compound, symmetry, system, theory, remark, work function [eV]
BaAsF, Cmcm, "(001) surface, 10.8 Å film", HISS+SOC, doubtful: this k-mesh is coarse for a metal, 2.93
monoclinic ZrNbTe4, C2/m, "atomically thin sheet, 1 layer thick", LDA, -, 4.90
monoclinic Ta3NbV, C2/m, "(010) surface, d_slab = 4.5 Å", r2SCAN, -, 4.53
monoclinic Zr5Ru, C2/m, "(100) surface, d_slab = 5.1 Å", optB88-vdW, -, 3.00
Mn6Rh5Pd, Cmmm, "(010) surface, 6.4 Å film", HSE06, -, 4.46
tetragonal OsO2Cl2, I4/mmm, "atomically thin sheet, 1 layer thick", r2SCAN+D3(BJ), -, 7.03
trigonal Y2ZrZn3, P-3m1, "(10-10) surface, d_slab = 16.8 Å", HSE06, -, 3.10
tetragonal HfTi4N4, I4/m, "(001) surface, d_slab = 6.3 Å", r2SCAN, -, 2.58
monoclinic MoSi3C4, Cm, "(010) surface, d_slab = 7.7 Å", HSE06, -, 4.56
rhombohedral Ag2CrBr6, R-3, "atomically thin sheet, 2-layer", MGGAC, -, 6.85
tetragonal AgSn4Sb5, I4/mmm, "(001) surface, d_slab = 15.0 Å", HSE06, doubtful, 4.37
TaNb3C2N2, P-6m2, "(11-20) surface, 6.0 Å film", HSE06, -, 4.03
tetragonal Ta5W4Al, P4/mmm, "(101) surface, d_slab = 9.6 Å", GAM, -, 3.85
tetragonal ZrNi2In5, I4/mmm, "(100) surface, d_slab = 10.8 Å", PBEsol, -, 4.28
hexagonal Sc3RuAl3Sn2, P-62m, "(10-10) surface, d_slab = 6.0 Å", HISS, -, 4.03
Ni4Au2Si7, -, "thin film exposing the (001) face, ≈8-Å-thick layer", r2SCAN, -, 5.05
tetragonal Zr4AuGa, P4/mcc, "(101) surface, d_slab = 4.2 Å", r2SCAN+SOC, -, 3.71
Au2In3, -, "thin film exposing the (0001) face, ≈13-Å-thick layer", PBEsol, -, 3.85
cubic LaScGa2, Fm-3m, "(110) surface, d_slab = 7.5 Å", PBEsol, -, 3.51
monoclinic HfSbSe4, C2/m, "atomically thin sheet, 4-layer", r2SCAN-L, doubtful, 5.64
HfZr2Rh3, -, "(001) film, about 15 Å thick (on the ordered crystal's own axes)", rev-vdW-DF2, -, 4.14
rhombohedral AuAg3In, R3m, "(11-20) surface, d_slab = 8.9 Å", LDA, -, 4.35
Ni5Ge, C2/m, "(100) surface, 7.4 Å film", HISS, "doubtful: the run may have ended in a false, metastable or unconverged electronic or spin state", 3.95
PbSnSe2, R3m, "sheet, 4 layers", LAK, doubtful, 5.45